Calculated properties

ordered Ba0.25Sr0.75CaCoP2O8 in P1 by r2SCAN+U -> bulk modulus B 82 GPa